Relaxed structures from a DFT study of HCHO adsorbed on Ru(0001) precovered with 1.3 dmbd per nm²

They can include metastable forms and reference structures, such as a clean host or a free molecule. Learned potentials proposed many of the starting structures, and made any amorphous part.

A slab (C13H22ORu100), relaxed in rev-vdW-DF2 with the first 50 atoms held:
136
Lattice="13.5531 0 0 -6.7765 11.7373 0 0 0 25" pbc="T T F"
Ru 0 1.565 6
Ru 2.711 1.565 6
Ru 5.421 1.565 6
Ru 8.132 1.565 6
Ru 10.842 1.565 6
Ru -1.355 3.912 6
Ru 1.355 3.912 6
Ru 4.066 3.912 6
Ru 6.777 3.912 6
Ru 9.487 3.912 6
Ru -2.711 6.26 6
Ru 0 6.26 6
Ru 2.711 6.26 6
Ru 5.421 6.26 6
Ru 8.132 6.26 6
Ru -4.066 8.607 6
Ru -1.355 8.607 6
Ru 1.355 8.607 6
Ru 4.066 8.607 6
Ru 6.776 8.607 6
Ru -5.421 10.955 6
Ru -2.711 10.955 6
Ru 0 10.955 6
Ru 2.711 10.955 6
Ru 5.421 10.955 6
Ru 1.355 0.782 8.138
Ru 4.066 0.782 8.138
Ru 6.777 0.782 8.138
Ru 9.487 0.782 8.138
Ru 12.198 0.782 8.138
Ru 0 3.13 8.138
Ru 2.711 3.13 8.138
Ru 5.421 3.13 8.138
Ru 8.132 3.13 8.138
Ru 10.843 3.13 8.138
Ru -1.355 5.477 8.138
Ru 1.355 5.477 8.138
Ru 4.066 5.477 8.138
Ru 6.777 5.477 8.138
Ru 9.487 5.477 8.138
Ru -2.711 7.825 8.138
Ru 0 7.825 8.138
Ru 2.711 7.825 8.138
Ru 5.421 7.825 8.138
Ru 8.132 7.825 8.138
Ru -4.066 10.172 8.138
Ru -1.355 10.172 8.138
Ru 1.355 10.172 8.138
Ru 4.066 10.172 8.138
Ru 6.777 10.172 8.138
Ru 2.707 6.257 10.237
Ru -0.01 1.574 10.275
Ru 2.718 1.568 10.277
Ru 5.42 1.57 10.267
Ru 8.131 1.573 10.258
Ru 10.846 1.576 10.281
Ru -1.356 3.914 10.271
Ru 1.35 3.901 10.275
Ru 4.067 3.915 10.281
Ru 6.786 3.904 10.274
Ru 9.48 3.909 10.27
Ru -2.702 6.276 10.271
Ru -0.001 6.266 10.294
Ru 5.416 6.253 10.288
Ru 8.125 6.264 10.266
Ru -4.069 8.611 10.266
Ru -1.36 8.611 10.252
Ru 1.361 8.597 10.281
Ru 4.059 8.609 10.281
Ru 6.783 8.609 10.265
Ru 2.719 10.948 10.289
Ru -5.417 10.957 10.256
Ru -2.712 10.957 10.283
Ru -0.007 10.963 10.272
Ru 5.434 10.95 10.268
Ru 1.379 0.803 12.324
Ru 4.067 0.785 12.34
Ru 6.735 0.805 12.317
Ru 9.443 0.787 12.307
Ru 0.033 3.106 12.334
Ru 2.707 3.088 12.337
Ru 5.397 3.134 12.331
Ru -1.357 5.497 12.348
Ru 6.751 5.5 12.323
Ru 9.507 5.535 12.335
Ru 5.457 7.803 12.325
Ru 8.141 7.827 12.334
Ru -2.727 7.859 12.331
Ru -4.069 10.164 12.334
Ru -1.375 10.199 12.337
Ru 1.332 10.21 12.342
Ru 12.19 0.747 12.365
Ru 8.1 3.137 12.445
Ru 10.841 3.166 12.416
Ru 1.341 5.44 12.351
Ru 4.095 5.477 12.357
Ru 2.738 7.81 12.436
Ru 4.095 10.211 12.361
Ru 6.822 10.156 12.386
Ru 0.009 7.848 12.459
C 10.686 4.632 14.122
C 2.533 6.336 14.092
O 4.87 11.26 14.073
H 1.674 5.568 14.231
C 0.256 9.281 14.155
H 9.806 5.336 14.305
H 1.112 10.052 14.252
C 6.078 10.57 14.34
H -1.964 5.12 14.548
C 2.153 7.684 14.504
C 0.667 7.936 14.526
H 9.636 0.544 14.604
C 9.126 2.701 14.61
C 10.491 3.247 14.554
C 7.947 3.51 14.606
H 3.441 5.899 14.563
H -0.638 9.699 14.651
H 8.017 4.577 14.832
H 5.882 9.635 14.894
H 6.785 11.216 14.889
H 7.04 3.042 14.999
H 7.941 0.945 15.059
C 8.984 1.284 15.12
H -1.013 3.057 15.206
H 11.612 1.552 15.352
H 4.062 8.126 15.424
H 2.932 9.495 15.439
C 11.549 2.643 15.451
H 0.002 6.114 15.52
H -1.222 7.41 15.455
C 3.002 8.4 15.534
C -0.147 7.203 15.573
H 9.303 1.24 16.179
H 11.328 2.884 16.509
H 0.156 7.532 16.586
H 2.679 8.124 16.556

A slab (C13H22ORu100), relaxed in rev-vdW-DF2 with the first 50 atoms held:
136
Lattice="13.5531 0 0 -6.7765 11.7373 0 0 0 25" pbc="T T F"
Ru 0 1.565 6
Ru 2.711 1.565 6
Ru 5.421 1.565 6
Ru 8.132 1.565 6
Ru 10.842 1.565 6
Ru -1.355 3.912 6
Ru 1.355 3.912 6
Ru 4.066 3.912 6
Ru 6.777 3.912 6
Ru 9.487 3.912 6
Ru -2.711 6.26 6
Ru 0 6.26 6
Ru 2.711 6.26 6
Ru 5.421 6.26 6
Ru 8.132 6.26 6
Ru -4.066 8.607 6
Ru -1.355 8.607 6
Ru 1.355 8.607 6
Ru 4.066 8.607 6
Ru 6.776 8.607 6
Ru -5.421 10.955 6
Ru -2.711 10.955 6
Ru 0 10.955 6
Ru 2.711 10.955 6
Ru 5.421 10.955 6
Ru 1.355 0.782 8.138
Ru 4.066 0.782 8.138
Ru 6.777 0.782 8.138
Ru 9.487 0.782 8.138
Ru 12.198 0.782 8.138
Ru 0 3.13 8.138
Ru 2.711 3.13 8.138
Ru 5.421 3.13 8.138
Ru 8.132 3.13 8.138
Ru 10.843 3.13 8.138
Ru -1.355 5.477 8.138
Ru 1.355 5.477 8.138
Ru 4.066 5.477 8.138
Ru 6.777 5.477 8.138
Ru 9.487 5.477 8.138
Ru -2.711 7.825 8.138
Ru 0 7.825 8.138
Ru 2.711 7.825 8.138
Ru 5.421 7.825 8.138
Ru 8.132 7.825 8.138
Ru -4.066 10.172 8.138
Ru -1.355 10.172 8.138
Ru 1.355 10.172 8.138
Ru 4.066 10.172 8.138
Ru 6.777 10.172 8.138
Ru 9.487 3.915 10.229
Ru 2.716 10.944 10.249
Ru 0.011 1.555 10.283
Ru 2.704 1.563 10.266
Ru 5.421 1.565 10.278
Ru 8.136 1.55 10.275
Ru 10.838 1.564 10.286
Ru -1.355 3.913 10.283
Ru 1.349 3.92 10.267
Ru 4.073 3.929 10.27
Ru 6.771 3.921 10.287
Ru -2.715 6.26 10.271
Ru 0.006 6.264 10.28
Ru 2.707 6.263 10.271
Ru 5.416 6.264 10.252
Ru 8.142 6.251 10.282
Ru -4.056 8.609 10.283
Ru -1.355 8.607 10.279
Ru 1.355 8.61 10.279
Ru 4.063 8.611 10.291
Ru 6.774 8.613 10.268
Ru -5.413 10.957 10.261
Ru -2.718 10.96 10.274
Ru -0.004 10.958 10.271
Ru 5.42 10.955 10.268
Ru 6.777 0.785 12.32
Ru 12.215 0.804 12.323
Ru 5.418 3.149 12.347
Ru 8.106 3.104 12.331
Ru 10.885 3.138 12.345
Ru -0.025 3.152 12.322
Ru 2.73 3.186 12.336
Ru -1.319 5.492 12.336
Ru 1.354 5.482 12.338
Ru 4.056 5.512 12.331
Ru -2.678 7.834 12.332
Ru -0.005 7.832 12.34
Ru 2.705 7.78 12.335
Ru 5.404 7.849 12.332
Ru 8.12 7.857 12.345
Ru -4.06 10.14 12.338
Ru -1.341 10.149 12.329
Ru 6.749 10.186 12.315
Ru 1.331 0.783 12.433
Ru 4.066 0.802 12.407
Ru 9.487 0.779 12.38
Ru 9.518 5.456 12.432
Ru 1.319 10.15 12.381
Ru 4.106 10.146 12.386
Ru 6.79 5.498 12.463
C 2.706 10.934 14.047
C 3.924 2.283 14.123
C 9.322 3.95 14.073
H 8.461 3.182 14.211
C 7.059 6.907 14.168
H 3.037 2.971 14.318
H 7.917 7.675 14.257
O 9.473 0.485 14.404
H 1.777 10.331 14.368
H 3.625 10.339 14.394
C 3.756 0.89 14.546
H 4.823 2.781 14.545
H 10.228 3.497 14.537
C 8.951 5.298 14.499
C 7.467 5.56 14.528
C 2.406 0.323 14.62
C 1.212 1.108 14.605
H -3.837 9.911 14.604
H 6.169 7.325 14.669
H 1.262 2.176 14.832
H 0.315 0.625 15.004
H -5.525 10.29 15.092
C -4.487 10.646 15.139
H 5.824 0.739 15.156
H -1.826 10.938 15.254
C 4.849 0.286 15.402
H -2.68 5.758 15.393
H 6.803 3.735 15.516
H 5.58 5.033 15.46
C 9.809 6.003 15.529
H -3.842 7.097 15.46
C 6.654 4.823 15.574
H -4.152 10.608 16.192
H 4.646 0.469 16.475
H 6.962 5.147 16.587
H 9.509 5.699 16.55

A slab (C13H22ORu100), relaxed in rev-vdW-DF2 with the first 50 atoms held:
136
Lattice="13.5531 0 0 -6.7765 11.7373 0 0 0 25" pbc="T T F"
Ru 0 1.565 6
Ru 2.711 1.565 6
Ru 5.421 1.565 6
Ru 8.132 1.565 6
Ru 10.842 1.565 6
Ru -1.355 3.912 6
Ru 1.355 3.912 6
Ru 4.066 3.912 6
Ru 6.777 3.912 6
Ru 9.487 3.912 6
Ru -2.711 6.26 6
Ru 0 6.26 6
Ru 2.711 6.26 6
Ru 5.421 6.26 6
Ru 8.132 6.26 6
Ru -4.066 8.607 6
Ru -1.355 8.607 6
Ru 1.355 8.607 6
Ru 4.066 8.607 6
Ru 6.776 8.607 6
Ru -5.421 10.955 6
Ru -2.711 10.955 6
Ru 0 10.955 6
Ru 2.711 10.955 6
Ru 5.421 10.955 6
Ru 1.355 0.782 8.138
Ru 4.066 0.782 8.138
Ru 6.777 0.782 8.138
Ru 9.487 0.782 8.138
Ru 12.198 0.782 8.138
Ru 0 3.13 8.138
Ru 2.711 3.13 8.138
Ru 5.421 3.13 8.138
Ru 8.132 3.13 8.138
Ru 10.843 3.13 8.138
Ru -1.355 5.477 8.138
Ru 1.355 5.477 8.138
Ru 4.066 5.477 8.138
Ru 6.777 5.477 8.138
Ru 9.487 5.477 8.138
Ru -2.711 7.825 8.138
Ru 0 7.825 8.138
Ru 2.711 7.825 8.138
Ru 5.421 7.825 8.138
Ru 8.132 7.825 8.138
Ru -4.066 10.172 8.138
Ru -1.355 10.172 8.138
Ru 1.355 10.172 8.138
Ru 4.066 10.172 8.138
Ru 6.777 10.172 8.138
Ru -0.007 1.572 10.274
Ru 2.714 1.571 10.28
Ru 5.423 1.569 10.269
Ru 8.13 1.571 10.264
Ru 10.849 1.574 10.276
Ru -1.354 3.914 10.26
Ru 1.355 3.929 10.291
Ru 4.067 3.904 10.275
Ru 6.787 3.901 10.274
Ru 9.482 3.907 10.271
Ru 5.429 6.25 10.287
Ru -2.71 6.267 10.269
Ru 0.003 6.265 10.282
Ru 2.704 6.258 10.265
Ru 8.129 6.264 10.265
Ru -4.069 8.61 10.267
Ru -1.358 8.611 10.282
Ru 1.352 8.605 10.274
Ru 4.062 8.61 10.284
Ru 6.784 8.606 10.271
Ru 2.707 10.938 10.285
Ru -5.414 10.957 10.253
Ru -2.71 10.957 10.273
Ru 0.001 10.957 10.275
Ru 5.436 10.953 10.264
Ru 1.383 0.803 12.324
Ru 4.064 0.786 12.342
Ru 6.744 0.762 12.325
Ru 9.442 0.771 12.309
Ru 0.021 3.087 12.329
Ru 2.705 3.094 12.337
Ru 5.398 3.125 12.333
Ru -1.367 5.488 12.331
Ru 4.12 5.464 12.346
Ru 6.792 5.478 12.321
Ru 9.504 5.532 12.341
Ru -0.046 7.849 12.345
Ru 5.457 7.789 12.344
Ru 8.132 7.823 12.335
Ru -2.721 7.866 12.332
Ru -4.061 10.165 12.335
Ru -1.351 10.194 12.333
Ru 1.332 10.19 12.328
Ru 12.195 0.754 12.362
Ru 8.1 3.131 12.442
Ru 10.845 3.153 12.417
Ru 1.35 5.454 12.418
Ru 2.721 7.829 12.409
Ru 4.088 10.229 12.356
Ru 6.83 10.163 12.379
C 10.683 4.618 14.125
C 3.971 6.997 14.129
O 4.894 11.273 14.072
H 9.803 5.318 14.316
C 6.115 10.601 14.334
H 4.101 5.891 14.351
C 10.492 3.227 14.548
H 4.868 7.515 14.538
H 9.643 0.517 14.567
C 9.13 2.676 14.605
C 7.948 3.478 14.61
H -1.971 5.103 14.558
C 1.549 5.299 14.593
C 1.51 6.731 14.628
C 2.693 7.582 14.554
H -0.072 8.287 14.587
H 8.014 4.544 14.845
H 2.485 4.785 14.835
H 5.939 9.672 14.907
H 6.815 11.263 14.874
H 7.044 3.002 14.999
H 0.673 4.795 15.013
H 7.957 0.908 15.055
C 8.998 1.253 15.101
C 0.246 7.374 15.148
H -1.01 3.034 15.196
H -0.592 6.668 15.157
H 3.622 9.436 15.176
H 1.854 9.485 15.219
H 11.614 1.534 15.349
C 11.552 2.625 15.446
C 2.728 8.839 15.398
H 9.339 1.194 16.152
H 0.409 7.726 16.183
H 11.335 2.87 16.504
H 2.742 8.577 16.474

A slab (C13H22ORu100), relaxed in rev-vdW-DF2 with the first 50 atoms held:
136
Lattice="13.5531 0 0 -6.7765 11.7373 0 0 0 25" pbc="T T F"
Ru 0 1.565 6
Ru 2.711 1.565 6
Ru 5.421 1.565 6
Ru 8.132 1.565 6
Ru 10.842 1.565 6
Ru -1.355 3.912 6
Ru 1.355 3.912 6
Ru 4.066 3.912 6
Ru 6.777 3.912 6
Ru 9.487 3.912 6
Ru -2.711 6.26 6
Ru 0 6.26 6
Ru 2.711 6.26 6
Ru 5.421 6.26 6
Ru 8.132 6.26 6
Ru -4.066 8.607 6
Ru -1.355 8.607 6
Ru 1.355 8.607 6
Ru 4.066 8.607 6
Ru 6.776 8.607 6
Ru -5.421 10.955 6
Ru -2.711 10.955 6
Ru 0 10.955 6
Ru 2.711 10.955 6
Ru 5.421 10.955 6
Ru 1.355 0.782 8.138
Ru 4.066 0.782 8.138
Ru 6.777 0.782 8.138
Ru 9.487 0.782 8.138
Ru 12.198 0.782 8.138
Ru 0 3.13 8.138
Ru 2.711 3.13 8.138
Ru 5.421 3.13 8.138
Ru 8.132 3.13 8.138
Ru 10.843 3.13 8.138
Ru -1.355 5.477 8.138
Ru 1.355 5.477 8.138
Ru 4.066 5.477 8.138
Ru 6.777 5.477 8.138
Ru 9.487 5.477 8.138
Ru -2.711 7.825 8.138
Ru 0 7.825 8.138
Ru 2.711 7.825 8.138
Ru 5.421 7.825 8.138
Ru 8.132 7.825 8.138
Ru -4.066 10.172 8.138
Ru -1.355 10.172 8.138
Ru 1.355 10.172 8.138
Ru 4.066 10.172 8.138
Ru 6.777 10.172 8.138
Ru -0.001 10.95 10.234
Ru -0.015 1.578 10.259
Ru 2.709 1.566 10.257
Ru 5.429 1.554 10.282
Ru 8.126 1.564 10.273
Ru 10.844 1.566 10.26
Ru -1.351 3.913 10.273
Ru 1.351 3.917 10.282
Ru 4.06 3.917 10.276
Ru 6.787 3.913 10.281
Ru 9.485 3.913 10.293
Ru -2.717 6.27 10.273
Ru 0.006 6.262 10.27
Ru 2.709 6.266 10.268
Ru 5.428 6.261 10.258
Ru 8.128 6.264 10.272
Ru -4.065 8.605 10.277
Ru -1.359 8.595 10.274
Ru 1.359 8.611 10.283
Ru 4.077 8.595 10.278
Ru 6.771 8.598 10.267
Ru -5.409 10.963 10.271
Ru -2.71 10.959 10.29
Ru 2.709 10.955 10.28
Ru 5.415 10.968 10.275
Ru 9.539 0.798 12.334
Ru 8.163 3.131 12.336
Ru 2.724 3.167 12.325
Ru 5.404 3.166 12.347
Ru 10.81 3.155 12.334
Ru 6.787 5.441 12.335
Ru -1.363 5.502 12.329
Ru 1.368 5.491 12.334
Ru 4.03 5.498 12.314
Ru 9.51 5.458 12.331
Ru -2.668 7.805 12.333
Ru 0.006 7.786 12.336
Ru 2.693 7.827 12.331
Ru -4.057 10.179 12.345
Ru 4.035 10.193 12.325
Ru 6.798 10.176 12.312
Ru 12.207 0.745 12.401
Ru 1.33 0.793 12.352
Ru 6.805 0.765 12.426
Ru -0.019 3.17 12.385
Ru 5.393 7.821 12.429
Ru 8.136 7.84 12.414
Ru -1.364 10.135 12.351
Ru 1.393 10.17 12.355
Ru 4.094 0.801 12.459
C -0.092 1.2 14.128
C 8.009 9.307 14.128
C -0.149 11.033 14.083
H 1.081 0.867 14.173
C 4.336 2.231 14.159
H -1.005 10.261 14.229
O -0.237 2.528 14.307
H 5.186 3.008 14.258
H 7.111 9.977 14.314
C 6.245 0.643 14.498
C 4.757 0.887 14.528
H -4.648 9.818 14.54
H 0.765 10.599 14.549
H 7.042 5.196 14.613
C 6.504 7.343 14.632
C 7.85 7.915 14.559
C 5.305 8.12 14.603
H 3.44 2.642 14.658
H 5.35 9.189 14.833
H 13.043 0.583 14.951
H 4.411 7.633 15.003
H 5.355 5.572 15.111
C 6.392 5.928 15.152
H -3.634 7.771 15.159
H 9.054 6.231 15.261
H 8.162 1.129 15.387
H 6.989 2.458 15.442
C 8.948 7.316 15.409
H 2.89 0.361 15.505
C 7.096 1.365 15.522
H -2.667 10.798 15.525
C 3.966 0.15 15.59
H 6.733 5.894 16.203
H 6.799 1.07 16.547
H 8.747 7.497 16.483
H 4.298 0.471 16.596
